Computed values

## substitutional As on the Ga site near the interface of HfO₂ on GaAs(110), in GaAs, 4.9 Å off interface 2, lower face (110) of GaAs against HfO₂, bonded to 4 As
r2SCAN results
remark: one site in one model; shallow levels aren't counted
equilibrium charge state with EF = E_VBM of GaAs: 1 e
favored charge state under n-type-limit conditions, EF = EC of GaAs: 0.00 e

## V_Ga near the interface of Al₂O₃ on Ga-terminated GaAs(001), depth 0.1 Å into GaAs from interface 1 (top cation-terminated GaAs(001)/Al₂O₃ interface), bonded to 2 As and 3 O
HISS results
remark: one site in one model; shallow levels aren't counted; includes a wider rearrangement of the stack; the defect moves or rebonds away from this site
equilibrium charge state with EF = E_VBM of GaAs: 1 e
favored charge state under n-type-limit conditions, EF = EC of GaAs: -3 e